Computed values

Ga7AlTe3Se5 (P3m1), Cl substituting for Se (site 4 of 5), 6.67% Cl by DFT (LDA) => calculated largest energy gap near the Fermi level 0.321 eV, calculated HOMO-LUMO gap 0.000 eV
BiS2Sc3Se4 (P21/m, monoclinic) by DFT (r2SCAN) => E_f -1.58 eV atom⁻¹
Sc2In2Ga3N7 (scandium indium gallium nitride) (Cm, monoclinic) by hybrid DFT (HSE06) => average distance from Ga to its 6 nearest neighbors 2.184 angstrom
Co3GaAl3 intermetallic (R-3m, rhombohedral) by hybrid DFT (HSE06) => density of states N(E) averaged over approximately E_F ± 0.4 eV 0.264 states/eV per atom, near-E_F spin polarization 23.68 %, largest local magnetic moment (spin contribution) 0.573 μB
AgCd2GaO4 (I-42m), (100) surface, 12.8 Å film by DFT (LDA) (remark: doubtful: it includes the strain energy of another functional's geometry) => surface energy per unit area 1.27 J m⁻²
HfZrTiN2 (hafnium zirconium titanium nitride) (Cm, monoclinic) by DFT (r2SCAN) => average distance from Zr to its 4 nearest neighbors 2.282 angstrom, average distance from Hf to its 4 nearest neighbors 2.264 angstrom
Se5TeY5 (P-1, triclinic), Vac_Y^{×} (site 2 of 3), 33-atom cell by DFT (r2SCAN) => avg. 1NN radial relaxation around the defect (+ outward, − inward) 0.036 angstrom, maximum host-atom displacement 0.179 angstrom
Cu2CdSiS2Te2 (Fmm2), Sb substituting for Te, 1 in 8 by DFT (r2SCAN) => energy of substitution 1.02 eV